Calculated properties

According to r2SCAN+rVV10, a parallel bilayer of MgCl2 with its upper layer shifted 1/6 of the cell's long diagonal from AbC CaB stacking (sites lettered from the bottom, anions in capitals, AbC AbC is at 1/3) (remark: not checked against measurements) has a relative energy with respect to AbC AbC stacking of 28.86 meV per unit cell and a perpendicular distance between facing atomic planes of neighbouring layers of 3.454 Å.
At the DFT (r2SCAN) level, Nb_Hf in the TiN(001)/a-HfO2/TiN(001) stack (2.1 Å from the electrode's outer plane at interface 1, at a site bonded to 1 N + 5 O, 8.6×10¹³ per cm²) (remark: one site in one model; only its sign was checked against measurements) shows an electron barrier shift (positive for an increase in effective work function) of 0.10 eV.
At the hybrid DFT (HSE06) level, interstitial O in amorphous Ga-Zn oxide (Ga:Zn = 5:1) (at a site where it rests at charge 0 as a peroxide ion, with O bonded to Ga at 1.98 Å, Zn at 2.02 Å, and O bonded to Ga at 1.89 Å, Zn at 2.06 Å) (remark: a learned potential made the glass; not checked against measurements, and a related check on crystals missed; a single hole may be bound too weakly; one site in one model; includes a lasting rearrangement of the glass) shows a correlation energy U of -0.85 eV.
According to optB88-vdW//rev-vdW-DF2, the reaction Ni(CH2CHCH2)2* → Ni(CH2CHCH2)* + CH2CHCH2* on Si-terminated NiSi2(111) precovered with 7.8 Cl per nm² (1.15 nm² cell) (remark: the same calculation in rev-vdW-DF2 missed its lab check on clean surfaces' barriers; it may split as it lands; the surface itself rearranges; the layer rearranges into a higher form than its reference, and a lower one may exist) has an activation energy from the adsorbed reactant of 1.02 eV.
At the r2SCAN+rVV10 level, the reaction O-WCl4* + N2H4 → O-WCl3(NHNH2)* + HCl (co-reactant's ligand exchange; following O-H* + WCl5 → O-WCl4* + HCl; the grafted W is bonded to one O and one OH of the surface) on α-cristobalite SiO2(101) with 4.9 single Si-OH groups per nm² (1.63 nm² cell) (remark: the saddle may be that of another motion) shows a ZPE correction to the activation barrier, relative to the adsorbed state of -0.14 eV and a ΔZPE of the transition state relative to the separated reactants of -0.05 eV.
At the DFT (r2SCAN) level, HfO2 in the tetragonal P42/nmc structure with Tb replacing 6.25% of the cations, charge-balanced by vacancies on 1.56% of the O sites (stress-free, one quasi-random Hf30Tb2O63 cell) (remark: not checked against measurements; the tetragonal cell is distorted, and is tetragonal only on average; the atoms moved further after the cell was relaxed, which leaves some stress) shows an average high-frequency dielectric constant ε∞ of 4.66.
At the rev-vdW-DF2 level, an ordered monolayer of the silanetriol C10H7F17O3Si (O-H* + R-Si(OH)3 → O-Si(OH)2R* + H2O, R = 1H,1H,2H,2H-perfluorodecyl) on hydroxylated wurtzite ZnO(0001), with 5.6 bridging OH per nm² (2.77 molecules per nm², 1 per cell) (remark: not checked against measurements; the polar slab has an unscreened field; the silanes aren't cross-linked; protons moved, so the layer isn't quite the equation's product; includes a rearrangement of the surface) shows a grafting energy per molecule from the vapour onto the ungrafted surface (favourable when negative) of -2.54 eV and an area-normalised energy of reaction between the uncoated substrate and the vapour (negative when exothermic) of -7.1 eV/nm².
At the HSE06 on r2SCAN+rVV10 geometries level, a free-standing ZrO2 slab (parent phase: polar orthorhombic Pca21, orientation: (011), cation layers: 6) (polar axis c, bare) (remark: not checked against measurements; it may have no barrier to the lower form; only metastable; the k-mesh can miss a band edge) shows an electron affinity (EA) based on the bulk conduction band edge, on the face with positive polarisation charge of 1.11 eV and a χ (bulk CBM, P⁻ surface) of 2.28 eV.
According to DFT (r2SCAN), an O atom (bonded to 2 In and 1 Zn; 2.54 Å from the defect) at interstitial H (charge -1; as H on metal; nearest metals Zn at 1.6 Å, In at 1.9 Å, Zn at 2.7 Å, Zn at 3.0 Å and Zn at 3.1 Å) in amorphous In-Zn-O with In:Zn = 1:3 (remark: not checked against measurements; a learned potential made the glass; usually not the lowest form at this charge; without the cell's charged background, about 0.2 eV higher per unit of positive charge; with the core hole its sign may differ) has an O 1s BE shift (initial state only) vs. mean O BE of the defect-free film of -0.31 eV and a change in the atom's initial-state O 1s binding energy on introducing the defect of -0.14 eV.
At the LAK on r2SCAN geometries level, a Zn atom (neighbours O at 1.87 and 1.98 Å; H at 1.75 Å; nearest metal Zn at 2.47 Å; 1.65 Å from the defect) at an O vacancy holding one H (charge 0; as H on metal; the missing O was bonded to 1 In and 3 Zn; nearest metals Zn at 1.7 Å, Zn at 2.0 Å, Zn at 2.2 Å, In at 2.7 Å and Zn at 3.2 Å) in amorphous In-Zn-O with In:Zn = 1:5 (remark: not checked against measurements; a learned potential made the glass; the isotropic part lacks core polarization) shows a ⁶⁷Zn Fermi contact coupling constant of 122 MHz, a ⁶⁷Zn hyperfine tensor eigenvalue closest to zero of 109 MHz, a ⁶⁷Zn hyperfine principal value (intermediate in magnitude) of 110 MHz and a ⁶⁷Zn hyperfine tensor eigenvalue of greatest magnitude of 148 MHz.
At the hybrid DFT (HSE06) level, interstitial copper neighboring a lutetium-for-hafnium substitution in monoclinic HfO2 (charge -1, spin 1/2, about C1 symmetry, nucleus: Cu with 4 O at 1.96 to 2.34 Å, 3 Hf at 2.59 to 2.74 Å and 1 Lu at 2.64 Å, part of the defect and with the most spin) (remark: transition-metal guests' couplings missed their lab check; this charge is never the stable one) shows a ⁶³Cu isotropic hyperfine constant of 1935 MHz and a dipolar ⁶³Cu hyperfine coupling A_dip (A∥ = A_iso + 2A_dip) of 43.5 MHz.
At the HISS level, a missing oxygen atom neighboring a carbon-for-oxygen substitution in alpha-Al2O3 (R-3c) (net spin 1 μB at charge -1 and 0 μB at charge -2, in a metastable form at charge -2) (remark: such values missed their lab check) shows a reorganisation energy λ for q = -1, starting at the q = -2 equilibrium geometry of 1.32 eV, a Huang–Rhys factor in charge state -1, starting from the geometry of charge state -2 of 24, an effective phonon energy at charge -1, -1/-2 configuration coordinate of 46 meV, a reorganisation energy λ for q = -2, starting at the q = -1 equilibrium geometry of 1.55 eV, a Huang–Rhys factor in charge state -2, starting from the geometry of charge state -1 of 28 and an effective phonon energy at charge -2, -1/-2 configuration coordinate of 46 meV.
According to DFT (r2SCAN), V_O containing one H in amorphous In_4Ga_1Sn_1O_x (remark: a learned potential made the glass; not checked against measurements; leaves out levels buried in the valence band; some of its traps are shallow in r2SCAN, and may ionise in a larger cell) has a scatter (standard deviation) over sites of the occupied Kohn-Sham defect level, q = -1 of 0.27 eV.
At the HSE06 on r2SCAN geometries level, a Zn atom (bonded to 4 O; 3.57 Å from the defect) at an O vacancy with one H 3.6 Å away (charge -1; as H on metal; the missing O was bonded to 1 In and 3 Zn; the metals nearest to the vacant site are In at 2.0 Å, Zn at 2.1 Å, In at 2.4 Å, In at 2.6 Å and Zn at 3.1 Å) in amorphous In-Zn-O with In:Zn = 1:1 (remark: such values missed their lab check; a learned potential made the glass; it may ionize in a larger cell; metals trap two of the electrons, and in HSE06 such forms are almost never as stable as charge +1) shows a ⁶⁷Zn NMR quadrupolar coupling parameter C_Q of -18.8 MHz.
According to harmonic transition-state theory on RPBE//rev-vdW-DF2, splitting of Ru(CH2CHCHCH2)(CO)3* into Ru(CO)3* and CH2CHCHCH2* on the (0001) face of ruthenium with preadsorbed hydrogen at 10.1 × 10¹⁴ cm⁻² (1.59 nm² cell) (remark: a ligand is bound by another atom than usual; the barrier may be too high, as the path starts above the reactants' lowest state; the search may have missed a lower arrangement of the layer; no saddle was found on the path; may be too fast, as any rise to the separated fragments isn't counted) has a 200 °C forward rate constant, log10(k/s⁻¹) of 7.5, a 300 °C forward rate constant, log10(k/s⁻¹) of 8.8 and a 400 °C forward rate constant, log10(k/s⁻¹) of 9.7.
At the DFT (r2SCAN) level, an additional molybdenum atom in the amorphous SrTiO3 matrix (charge 0, mean over cells' lowest sites) (remark: not checked against measurements; a learned potential made the glass) shows an insertion energy relative to bulk Mo of 2.67 eV and a dissolution energy with respect to a free Mo atom of -2.94 eV.